Computed values

## Ta<sub>3</sub>Mo<sub>2</sub> in I4/mmm, (110) face, 6.8 Å film
DFT-HSE06 results
computed band gap E<sub>g</sub>: 0.00 eV

## MgPt<sub>2</sub>Ga in P6<sub>3</sub>/mmc, neutral Ga vacancy, 32-atom cell, from the pure elements
DFT-r2SCAN results
E<sub>f</sub>: 2.58 eV

## Zr<sub>3</sub>Co<sub>2</sub>Ga<sub>4</sub> in C2/m
DFT (LDA) results
density of states within about 0.2 eV of the Fermi energy: 0.670 states/eV per atom

## Mg<sub>6</sub>InGa<sub>5</sub> in C2/m
DFT (LDA) results
density of states within about 0.4 eV of the Fermi energy: 0.341 states/eV per atom